Computed values

AsBi2Sb3Se2Te7, 2D slab / PET-OMat-S (machine-learned potential) / mixing enthalpy ΔH_mix with respect to Bi2Sb4Se2Te7 and Bi2As4Se2Te7 in the same 2D structure 5.765 meV atom⁻¹